Calculated properties

ordered Rb₀.₅Li₀.₅Cl [#129] / r2SCAN / calculated energy gap 5.65 eV
SrTe [#194] / HSE06 / softest optical mode frequency at q = 0 (negative if unstable) 78.49 1/cm
MgCdZnS3 [Imm2] / PBEsol / conduction-band effective mass 0.18 mₑ
ordered Sr₀.₂₅Ca₀.₇₅S [#123] / PBEsol / orientationally averaged refractive index in the long-wavelength limit 2.263 / double refraction (ne − no) 0.002
Mo₂CSi [#194] / HSE06 (remark: without LO-TO splitting) / ω_max(Γ) 617 1/cm
MgMn5SSe5 [Cm] / PBEsol+DMFT (remark: not the ground state) / maximum long-time d-shell magnetic moment in the paramagnetic phase 4.817 μB / instantaneous d-shell moment (maximum over sites) 4.836 μB
CdLaCuGa₂ [#119] / HSE06 / average DOS within approximately ±0.2 eV of the Fermi level 0.330 states/eV per atom
KGaGeSeS3 [P1] / SevenNet-l3i5 (machine-learned potential) / enthalpy of formation -0.70 eV atom⁻¹
ordered Sn₀.₅Ge₀.₅ [#164], at 4 GPa / r2SCAN / volume change -6.713 %
NbZrW [Imma] / PBEsol / enthalpy of formation 0.31 eV atom⁻¹
Al₂S₂Se [#12] / PET-MAD-S 1.6+D3(BJ) (machine-learned potential) / Voigt–Reuss–Hill shear modulus 22.15 GPa / aggregate Young's modulus Y (VRH) 55.31 GPa / Poisson's ratio (Voigt–Reuss–Hill average) 0.248
CuCd₂AlS₄ [#82] / HSE06 / ρ 4.222 g/cm3 / mean distance to the closest neighbouring atom 2.346 Å / lattice parameter along the a axis 5.616 Å / unit-cell edge length c 11.06 Å / average distance from the Cd site to its 4 nearest neighbors 2.544 Å
GaAl₂B₂N₅ [#160], -1.5% biaxial strain in the (0001) plane / r²SCANh / calculated direct band gap 4.945 eV
WPdCo [#63] / PET-OMat-S (machine-learned potential) / softest optical mode frequency at q = 0 (negative if unstable) 86.43 1/cm
palmierite-type Ba₃Nb₂O₈, -3% biaxial strain in the (10-10) plane, other dimensions held / LDA / strain energy Es 24.57 meV atom⁻¹ / half-trace of the in-plane stress tensor (compression negative) -8.684 GPa
TaNb₅N₆ [#189] / PET-OMat-S (machine-learned potential) / enthalpy of formation -1.08 eV atom⁻¹